Simulation summary

amorphous indium-zinc oxide (1:5 In:Zn), O atom (bonded to 4 Zn; 3.78 Å from the defect) at interstitial H (charge +1; as a hydroxyl; nearest metals Zn at 2.2 Å, Zn at 2.4 Å, Zn at 2.5 Å, Zn at 2.6 Å and Zn at 3.0 Å) by r2SCAN (remark: not checked against measurements; a learned potential made the glass; includes a lasting rearrangement of the glass; without the cell's charged background, about 0.2 eV higher per unit of positive charge; with the core hole its sign may differ) => ΔEB(O 1s, initial state) with respect to the pristine-film O average 0.57 eV, initial-state contribution to the O 1s binding energy shift, referenced to the same atom with no defect present 0.21 eV
In-Ga-Zn oxide (amorphous, 5:1:6 metal atomic ratio), O atom (bonded to 2 In and 1 Zn; to 3 In and 1 Zn without the defect; 3.10 Å from the defect) at an O vacancy with one H 2.0 Å away (charge -1; as H on metal; the missing O was bonded to 1 In, 1 Ga and 1 Zn; the metals nearest to the vacant site are Zn at 1.6 Å, Ga at 1.7 Å, In at 2.3 Å, Zn at 3.4 Å and In at 3.4 Å) by r2SCAN (remark: not checked against measurements; a learned potential made the glass; it may ionize in a larger cell; metals trap two of the electrons, and in HSE06 such forms are almost never as stable as charge +1; without the cell's charged background, about 0.2 eV higher per unit of positive charge; with the core hole its sign may differ) => ΔEB(O 1s, initial state) with respect to the pristine-film O average -0.88 eV, initial-state contribution to the O 1s binding energy shift, referenced to the same atom with no defect present -0.40 eV
rutile TiO2 (P42/mnm), Fe on Ti's site, charge -1, spin 5/2, about D2h symmetry, nucleus: O with 2 Ti at 1.90 to 1.91 Å and 1 Fe at 2.02 Å, 2.02 Å from the atom with the most spin, mean of 2 alike by HSE06 => l = 1 component of the spin population in the atom's PAW sphere 0.055 electrons
amorphous phase of InGaZnO₄ (3 K/ps quench), H atom (neighbours Zn at 1.65 Å (which has 3 O), Zn at 1.89 Å (4 O); nearest O at 2.58 and 2.71 Å) at an O vacancy holding one H (charge -1; as H on metal; the missing O was bonded to 2 Ga and 2 Zn; nearest metals Ga at 1.6 Å, Zn at 1.7 Å, Zn at 2.0 Å, Ga at 2.5 Å and Zn at 3.4 Å) by HSE06 on r2SCAN geometries (remark: such values missed their lab check, which had only other elements; a learned potential made the glass; it may ionize in a larger cell; metals trap two of the electrons, and in HSE06 such forms are almost never as stable as charge +1) => ²H quadrupolar coupling constant (C_Q) 0.066 MHz, EFG asymmetry parameter η 0.12
the aqueous equilibrium [Mn(C2O4)(H2O)4] ⇌ [Mn(C2O4)(OH)(H2O)3]⁻ + H⁺, ligand, in any protonation state: oxalate by ωB97M-V/SMD//B3LYP-D4 with no outer waters and a literature proton hydration energy (remark: this method missed its lab check; the method's mean absolute error on like measurements is 4.1 log units) => acid ionization constant (pK_a) at 25 °C 11.4, standard Gibbs energy of reaction (ΔrG°) at 25 °C 64.9 kJ/mol
initially bare cubic TaN(100), then modified (N replaced by O: 7.8 per nm²), recoil ejection of O from the surface, outward normal impulse on an outermost oxygen atom bound to the surface via 2 tantalum neighbors, recoil energy 9.367 eV, one trajectory in a 0.77 nm² simulation cell at 0 K by r2SCAN molecular dynamics => upward displacement of the O atom at 5.24 fs 0.54 Å, upward displacement of the O atom at 11.57 fs 1.06 Å, upward displacement of the O atom at 20.23 fs 1.58 Å, upward displacement of the O atom at 29.6 fs 2.02 Å, upward displacement of the O atom at 44.1 fs 2.53 Å, upward displacement of the O atom at 60.89 fs 3.01 Å
single Sn impurity atom in glassy SiO₂ with 1 OH group to 6 Si, charge state +2, EF at midgap, averaged over the lowest-energy site of each cell by HSE06 on r2SCAN geometries (remark: not checked against measurements; the glass is a bond-switching model) => solution energy referenced to the isolated Sn atom -1.43 eV
gas-phase reaction Ti(OH)₃I + H₂O → Ti(OH)₄ + HI by PW6B95-D3(BJ)//ωB97X-D3(BJ) (remark: the same calculation in ωB97M-V missed its lab check on activation energies; the saddle lies below the separated products) => activation enthalpy ΔH‡ at 298 K for the singlet pathway from isolated reactants 14.1 kJ/mol